DFT results

Calculations on Cs2AgPtCl5 in P4/mmm with LDA yield a formation energy of -1.3 eV per atom. With GGA-PBE, we obtain for Hf2Co in Fddd (no spin) a formation energy of -0.3 eV per atom. With GGA-PBE, we obtain for ReNF in P2_1/c a formation energy of -0.8 eV per atom. Calculations on Pb5CuF12 in C2/m with r²SCAN yield a formation energy of -2.4 eV per atom. With r²SCAN, we obtain for RhPtBe2 in Fm-3m a formation energy of -0.8 eV per atom. With r²SCAN+rVV10, we obtain for FeRuF6 in R-3 a formation energy of -2.2 eV per atom. With r²SCAN, we obtain for Li2Mn4Au3 in Aem2 a formation energy of -0.3 eV per atom. With r²SCAN, we obtain for Cu2ScO4 in P42/mmc a formation energy of -1.6 eV per atom. With r²SCAN, we obtain for BaHg2Sn2 in I4/mmm a formation energy of -0.5 eV per atom. Calculations on CuVF4 in I4_1md with r²SCAN+rVV10 yield a formation energy of -2.6 eV per atom. With r²SCAN, we obtain for Sr2CuMnO6 in Fm-3m a formation energy of -2.0 eV per atom. Calculations on Cr2Mn2Ge2C in I4/mmm with r²SCAN+rVV10 yield a formation energy of -0.1 eV per atom. Calculations on Ta3B4 in Immm with GGA-PBE yield a formation energy of -0.8 eV per atom. Measurements on MnF3 (C2/c) find a formation enthalpy of -2.78 eV/atom (298 K, mass spectrometry and calorimetry). Calculations on manganese(III) fluoride in P312 with r²SCAN+U yield a formation energy of -2.7 eV per atom. Calculations on U5B2C5 in Cmmm with r²SCAN yield a formation energy of -0.4 eV per atom. With r²SCAN+rVV10, we obtain for Tl2AgBSe4 in P-1 a formation energy of -0.2 eV per atom.